Simulation summary

| Crystal | Space group | Case | Theory | Remark | Result | experiment |
|---|---|---|---|---|---|---|
| Ba₂SiO₄ (barium orthosilicate) | #11 | (010) slab, 8.5 Å film | HSE12s | doubtful: it includes the strain energy of another functional's geometry | surface energy per unit area 0.60 J m⁻² | - |
| Mn3TeO8 | P2 | neutral O vacancy (site 1 of 4), 24-atom cell, from the pure elements | DFT-HSE06 | doubtful: it includes the strain energy of another functional's geometry | defect formation energy 1.38 eV | - |
| NbS₂Br₂ | - | substitutional Te impurity at the Br site (Te_Br) in a sheet, 1 in 12 | DFT-r2SCAN | - | computed HOMO-LUMO energy gap ΔEHL 0.746 eV | - |
| ScZrF₆ | #225 | substitutional Lu impurity at the Zr site (Lu_Zr), 1 in 4 | DFT-r2SCAN | - | ΔE_sub -2.86 eV | - |
| Rb₂CdSbH | #11 | - | r2SCAN+SOC | doubtful: it includes the strain energy of another functional's geometry | formation energy from the elements -0.42 eV atom⁻¹ | - |
| Rb₃PoH | #166 | neutral vacant H site (Va_H), 35-atom cell | DFT (LDA) | doubtful: the moment doesn't fit the electron count, so bands are partly filled on this k-mesh | total magnetization of the cell 0.750 μ_B; largest on-site spin moment 0.096 μ_B | - |
| Ca₂Pb (dicalcium plumbide) | #62 | (100) slab, 7.4 Å film | DFT-PBEsol | - | valence band maximum below the vacuum level 2.93 eV | - |
| β-zinc molybdate | - | - | TM | - | computed max. energy gap near EF 2.428 eV; computed HOMO-LUMO energy gap ΔEHL 2.428 eV | band gap = 3.22 eV (wolframite) |
| WMoIr3Co3 | P-6m2 | Mn substituting for Co, 1 in 9 | DFT-r2SCAN | - | DOS within ~0.4 eV of EF 0.591 states/eV per atom; degree of spin polarisation around EF -6.41 %; total magnetization of the cell 12.94 μ_B; largest on-site spin moment 3.426 μ_B | - |
| TaRuCu3Pt | R3m | - | DFT-PBEsol | doubtful: the cell and its end members may not have kept one structure | enthalpy of mixing ΔH_mix from the F-43m end members TaRuCu₄ and TaRuPt₄ -47.4 meV per atom | - |
| BaIr₂In₅(100) surface | #71 | 4.3 Å film | DFT-r2SCAN | - | surface energy per unit area 0.84 J m⁻² | - |
| ordered Sr₀.₂₅Ca₀.₇₅SnO₃ | #6 | substitutional In impurity at the Sn site (In_Sn) (site 2 of 2), 1 in 8 | DFT-PBEsol | - | ΔE_sub 2.57 eV | - |